We ran r2SCAN+SOC on Ta$_{2}$Ti$_{2}$Cu$_{3}$ in P3m1 (remark: doubtful: it includes the strain energy of another functional's geometry) and found that its formation energy from the elements is 0.0 eV per atom. When SrCa$_{2}$YTe$_{4}$ in P2/m is calculated with DFT (r2SCAN), the formation energy from the elements is -1.8 eV per atom. We ran DFT-LDA on Cs$_{2}$Ag$_{3}$I$_{2}$Br$_{3}$ in C2/m and found that its formation energy from the elements is -1.2 eV per atom. We ran PET-OMat-S (machine-learned potential) on HfCuPb in Pnma and found that its formation energy from the elements is 0.1 eV per atom. When LiCrSe$_{2}$ in R$\bar{3}$m is calculated with MS2 (remark: doubtful: it includes the strain energy of another functional's geometry), the formation energy from the elements is -1.0 eV per atom. We ran RPA@r2SCAN on CdSc$_{2}$O$_{4}$ in P$\bar{4}$2m and found that its formation energy from the elements is -2.7 eV per atom. When AgTl5 in P4/mmm is calculated with DFT (PBEsol), the formation energy from the elements is 0.1 eV per atom. We ran r2SCAN+rVV10 on VPtS$_{4}$ in P2/m and found that its formation energy from the elements is -0.7 eV per atom. We ran DFT (PBEsol) on PtSn4 in Ccce and found that its formation energy from the elements is -0.3 eV per atom. When C$_{2}$H$_{16}$Ga$_{9}$N in P2$_{1}$ is calculated with PET-OMat-S+D3(BJ) (machine-learned potential), the formation energy from the elements is 0.2 eV per atom. We ran SevenNet-0 (machine-learned potential) on CaRhF$_{6}$ in R$\bar{3}$m and found that its formation energy from the elements is -2.3 eV per atom. We ran DFT (PBEsol) on ScKSnS4 in Imma and found that its formation energy from the elements is -1.1 eV per atom. When CdBr$_{3}$ in C2 is calculated with DFT (PBEsol), the formation energy from the elements is -0.8 eV per atom. When Co$_{2}$Al in P6$_{3}$/mmc is calculated with DFT (PBEsol), the formation energy from the elements is -0.2 eV per atom. When Be$_{4}$FeGe in F$\bar{4}$3m is calculated with RPA@r2SCAN, the formation energy from the elements is -0.1 eV per atom. We ran rev-vdW-DF2 on Cu$_{2}$CdSiSe$_{2}$Te$_{2}$ in Fmm2 (remark: doubtful: it includes the strain energy of another functional's geometry) and found that its formation energy from the elements is -0.2 eV per atom. When Au$_{4}$Ag$_{4}$Si in I4/mmm is calculated with DFT (r2SCAN), the formation energy from the elements is 0.0 eV per atom. When Ga$_{5}$InP$_{4}$Sb$_{2}$ in P3m1 is calculated with hybrid DFT (HSE06) (remark: doubtful: it includes the strain energy of another functional's geometry), the formation energy from the elements is -0.3 eV per atom. We ran hybrid DFT (HSE06) on Mn$_{4}$CoGe in Cmmm (remark: doubtful) and found that its formation energy from the elements is -0.1 eV per atom. We ran hybrid DFT (HSE06) on CdTa$_{2}$O$_{6}$ in C2/m and found that its formation energy from the elements is -2.6 eV per atom. We ran DFT (r2SCAN) on LuSc$_{5}$Se$_{4}$Te$_{4}$ in P$\bar{1}$ and found that its formation energy from the elements is -1.7 eV per atom. When InSnO3 in P-31m is calculated with LAK, the formation energy from the elements is -1.7 eV per atom. When CaCu$_{2}$O$_{3}$ in Cmmm is calculated with BLYP (remark: doubtful: it includes the strain energy of another functional's geometry), the formation energy from the elements is -1.4 eV per atom. We ran OFR2 on RhIn$_{2}$ in Fm$\bar{3}$m and found that its formation energy from the elements is -0.4 eV per atom. We ran rev-vdW-DF2 on WV$_{2}$S$_{2}$Se$_{4}$ in P3m1 and found that its formation energy from the elements is -0.8 eV per atom. We ran DFT (r2SCAN) on In$_{6}$Ga$_{2}$N in Fm$\bar{3}$m and found that its formation energy from the elements is 0.3 eV per atom. When VCo$_{2}$Sn in Fm$\bar{3}$m is calculated with DFT-LDA (remark: doubtful), the formation energy from the elements is -0.1 eV per atom. When Ta4W2Mo3 in P-3m1 is calculated with DFT (r2SCAN), the formation energy from the elements is -0.1 eV per atom. When ScAgHfSe$_{4}$ in Imma is calculated with optB88-vdW (remark: doubtful: it includes the strain energy of another functional's geometry), the formation energy from the elements is -1.2 eV per atom. When Mg$_{2}$Sc$_{2}$S$_{3}$Te$_{2}$ in P$\bar{3}$m1 is calculated with rev-vdW-DF2, the formation energy from the elements is -1.3 eV per atom. We ran PET-OMAD-S (machine-learned potential) on PbSnTe2 in Amm2 (remark: doubtful: it includes the strain energy of another functional's geometry) and found that its formation energy from the elements is -0.3 eV per atom. We ran DFT-LDA on SrPb$_{2}$Br$_{6}$ in R$\bar{3}$m (remark: doubtful: it includes the strain energy of another functional's geometry) and found that its formation energy from the elements is -1.6 eV per atom.